Calculated properties

dicobalt hexacarbonyl tert-butylacetylene adsorbed on TiN(111), with a full layer of O in the places of the next N, and H on one O in three (coverage 0.62 per nm², intact) was studied in vdW-DF2 (remark: not checked against measurements; an idealized termination), where its adsorption energy E_ads (negative = exothermic) equals -0.99 eV.

Within LAK on r2SCAN geometries, an O atom (bonded to 1 In and 3 Ga; 2.59 Å from the defect) at interstitial H (charge -1; as H on metal; nearest metals Ga at 1.7 Å, In at 2.0 Å, Ga at 3.1 Å, Ga at 3.2 Å and Ga at 3.2 Å) in amorphous ternary oxide containing indium and gallium in a mole ratio of 1 to 5 (remark: such values missed their lab check; a learned potential made the glass; usually not the lowest form at this charge; includes a lasting rearrangement of the glass; the sign means little, as η is near 1) is found to have a nuclear quadrupole coupling constant C_Q of ¹⁷O of 1.53 MHz.

Al(N(CH3)2)2Cl → Al(N(CH3)2)Cl + N(CH3)2 (all species adsorbed, IrAl(110), Al/Ir termination) was studied in rev-vdW-DF2 (remark: this method missed its lab check), where its transition-state energy relative to the adsorbed reactant equals 0.84 eV and its TS energy vs. gas-phase reactant equals -2.14 eV.

gaseous WCl2Br3⁻ (anion of: tribromodichlorotungsten) was studied in ωB97M-V//ωB97X-D3(BJ), where its spin multiplicity of the ground state equals 3.

an adatom of Ti on free-standing monolayer 2H-WTe2 was studied in HSE06 (remark: the same atoms are lower as another defect; such values missed their lab check), where its (+/0) thermodynamic transition level above the valence band edge equals 0.22 eV, its (+/0) thermodynamic transition level below the conduction band edge equals 1.31 eV and its ε(+1/0) − E_vac equals -4.78 eV.

Within transition-state theory on r2SCAN+rVV10 (no better than guessing on published processes), the initial uptake of bis(ethylcyclopentadienyl)ruthenium after the inhibitor acetylacetone (enol) (100 Pa; a layer with a one-molecule gap in each cell wherever it stays) on Cu2O(100) with 5.6 bridging OH per nm² (a model of copper's native oxide) versus methylated amorphous SiO2 (a model of SiOCH), with 2.8 Si-CH3 and 1.4 OH per nm² (precursor at 10 Pa) (remark: this method missed its lab check on sticking probabilities; first steps on ideal surfaces, not a film's selectivity; one patch of a glass that a learned potential made; the limits are for a further step that takes 1 s or no time; the slab may have a lower form; this approach missed its lab check on selectivity; uptake on SiOCH may be too high; uptake on oxidised Cu may be too low) is found to have a lower bound on log₁₀(r_Cu,ox/r_SiOCH) for oxidized Cu at 150 °C of 6.7 and an upper limit of log10 of the uptake rate on oxidised Cu over that on SiOCH at 150 °C of 10.7.

An O atom (bonded to 2 Ga and 1 Zn at 1.86 to 1.93 Å) in amorphous ternary oxide containing gallium and zinc in a mole ratio of 1 to 2 (defect-free, quenched sample 1) was studied in LAK on r2SCAN geometries (remark: such values missed their lab check; a learned potential made the glass), where its nuclear quadrupole coupling constant C_Q of ¹⁷O equals 5.42 MHz.

A substitutional W impurity at the In site next to a substitutional Mg impurity at the Zn site in indium gallium zinc oxide (InGaZnO4) (P2/m, monoclinic) (Ga and Zn ordered in rows, charge +3, on the In site with 6 O at 2.15 to 2.21 Å, atom: W with 6 O at 1.87 to 2.05 Å, part of the defect) was studied in r²SCAN, where its ground-state Bader charge of W equals 3.07 e.

The reaction SiH2* → SiH* + H* (decomposition of an adsorbed fragment; the group's H moves to a surface Si atom that is bonded to its site) bridging neighbouring atoms of two dimers in one row (Si and Si) on otherwise bare Si(001)-(2×1) with one C atom immediately beneath the site (2.36 nm² cell) was studied in r2SCAN+rVV10, where its ZPE correction to the barrier equals -0.07 eV.

Within r2SCAN+rVV10, the ligand transfer F* + Al(CH3)3 → CH3* + AlF(CH3)2, which hands CH3 to a top Si atom (originally bonded to 3 O and 1 F) on amorphous-phase SiO2, θ(F) = 4.1 nm⁻² (1.45 nm² cell) (remark: one patch of a glass that a learned potential made) is found to have an interatomic C-Si distance in the activated complex (bond made by the reaction) of 2.16 Å, an interatomic Al-F distance in the activated complex (bond made by the reaction) of 1.84 Å, an aluminum-carbon distance in the transition-state geometry, for the bond that breaks of 2.13 Å, a fluorine-silicon distance in the transition-state geometry, for the bond that breaks of 1.73 Å and a lower bound on ν‡, the imaginary frequency at the saddle point of 56 cm-1.

A Ga atom (bonded to C, and to 3 Cu of the surface) of intact adsorbed GaMe on pristine Cu(111) (coverage 1.14 per nm²) was studied in PBEsol ΔSCF on r2SCAN+rVV10 geometries (remark: not checked against measurements), where its core-level Ga 2p3/2 binding-energy shift (relative to Ga bonded to C in gaseous GaMe, after adding the adsorbate-free surface's work function) equals -2.81 eV.

Within LDA, wurtzite-structure AlN with an overall cation-site La fraction of 8.33% and the dopants placed only in every other basal plane (stress-free, Al44La4N48 cell, single domain) (remark: the same calculation in r2SCAN+rVV10 missed its lab check) is found to have a piezoelectric coefficient d33 of 5.7 pm/V, a piezoelectric coefficient d31 of -2.6 pm/V, a piezoelectric coefficient d15 of -6.1 pm/V and an effective piezoelectric coefficient d33,f of a clamped film along c of 4.09 pm/V.

antipolar orthorhombic (Pbca) ZrO2 with Ge on 6.25% of the cation sites, with the dopants filling adjacent cation planes in turn, normal to the polar phase's c axis (stress-free, Zr30Ge2O64 cell) was studied in LDA (remark: not checked against measurements), where its theoretical VBM–CBM gap (counting any defect levels) equals 3.2 eV.

Within rev-vdW-DF2, the reaction Ru(chd)(CO)3* → Ru(chd)(CO)2* + CO* on Ru(0001) precovered with 5.0 O per nm² (1.59 nm² cell, chd: 1,3-cyclohexadiene) is found to have a TS Ru···C distance (bond cleavage) of 2.75 Å, a ν‡ (magnitude of the imaginary frequency, fixed slab) of 60 cm-1, a q_Bader(ads) at the TS of -0.87 e and a ΔZPE‡ (forward) of -0.01 eV.

monolayer penta-PdS2 (free-standing) containing Pd_S was studied in HSE06 (remark: such values missed their lab check), where its (0/-) thermodynamic transition level above the valence band edge equals 2.21 eV, its (0/-) thermodynamic transition level below the conduction band edge equals -0.02 eV and its ε(0/-1) − E_vac equals -3.99 eV.

An interstitial Mg atom in α-Al2O3 (R-3c, rhombohedral) (in the lowest form on its migration path) was studied in r²SCAN (remark: not checked against measurements), where its minimum principal component of the elastic dipole tensor, charge state +2, Fermi level at the valence band maximum (positive for expansion) equals 6.1 eV, its elastic dipole P_mid (intermediate eigenvalue, positive for outward expansion of the crystal), charge +2, E_F = VBM equals 6.1 eV and its largest elastic dipole eigenvalue at charge +2, Fermi energy at the valence-band maximum (positive if the lattice expands) equals 40.3 eV.